{"compound": "Sc2In3YP6", "space_group": "P3m1", "method": "MACE-MPA-0 (machine-learned potential)", "remark": "without LO-TO splitting", "ω_max(Γ) [1/cm]": 294}
{"compound": "4H-Ag", "space_group": "P63/mmc", "system": "-2% uniaxial strain along [0001]", "method": "mBEEF", "D(E) averaged from about 0.2 eV below to about 0.2 eV above EF [states/eV per atom]": 0.268, "mean carrier speed at the Fermi energy [10⁵ m/s]": 14.19}
{"compound": "NbCrN", "space_group": "P4/nmm", "system": "+1.6% biaxial strain in the (100) plane", "method": "MN12-SX", "calculated E_gap [eV]": 0.00}
{"compound": "Nb2PtAg3", "space_group": "Pmm2", "method": "PET-OMat-S (machine-learned potential)", "wavenumber of the lowest-lying optical phonon at the Brillouin zone centre (negative if imaginary) [1/cm]": 47.27}
{"compound": "MgIn2S4", "space_group": "P63mc", "system": "under uniaxial strain of +0.5% in the [1-100] direction", "method": "SevenNet-l3i5+D3(BJ) (machine-learned potential)", "ΔE vs. the undeformed cell [meV atom⁻¹]": 0.081, "axial stress under uniaxial loading (tensile positive) [GPa]": 0.230}
{"compound": "C9H7P3", "space_group": "P-1", "method": "r2SCAN+D3(BJ)", "remark": "doubtful: the cell isn't fully relaxed", "V/N [A^3/atom]": 13.1}
{"compound": "K2TeO2F4", "space_group": "I4/m", "method": "SevenNet-l3i5 (machine-learned potential)", "V/N [A^3/atom]": 18.5}
{"compound": "LiAgAl2Se4", "space_group": "I-42m", "method": "PET-MAD-S 1.6 (machine-learned potential)", "V/N [A^3/atom]": 23.7}